## bare Ru(10-10), ordered monolayer of the amine C6H7N (R-NH2 → RNH2*, R = phenyl), 3.49 molecules per nm², 2 per cell
optB88-vdW on rev-vdW-DF2 geometries results
remark: not checked against measurements; a ring has leant over, and binds through its carbons
reaction energy per molecule (from the uncoated surface and the gas, negative if favourable): -1.71 eV

## Al₃Ru₂ in #139, vacancy-mediated lithium diffusion, on Al's site, paired with a vacancy of Al
RPBE on r²SCAN geometries results
remark: the same calculation in r2SCAN missed its lab check; an upper bound
activation energy of diffusion at a fixed vacancy concentration: 0.85 eV